| Compound | System | Functional | Remark | Thermodynamic energy threshold E_thr at 0 K [eV] |
|---|---|---|---|---|
| the gas-phase dissociative ionization e⁻ + MnCp(CO)(OH2) → MnCp(CO)⁺ + H2O + 2 e⁻ | - | B2GP-PLYP-D3(BJ)//ωB97X-D3(BJ) | not checked against measurements; a ground state's spin is unsure; spin-contaminated | 6.14 |
| the gas-phase dissociative ionization e⁻ + InCl2(hmds) → InCl2 + hmds⁺ (rearranged) + 2 e⁻ | hmds: bis(trimethylsilyl)amido | B2GP-PLYP-D3(BJ)//ωB97X-D3(BJ) | not checked against measurements | 9.02 |
| the gas-phase dissociative electron attachment e⁻ + Y(OH)(OEt)2 → Y(OEt)2⁻ + OH | - | r2SCAN-D4//ωB97X-D3(BJ) | not checked against measurements | 4.46 |
| the gas-phase dissociative ionization e⁻ + AlMe2(hmds) → AlMe2⁺ + hmds + 2 e⁻ | hmds: bis(trimethylsilyl)amido | r2SCAN-D4//ωB97X-D3(BJ) | not checked against measurements | 10.85 |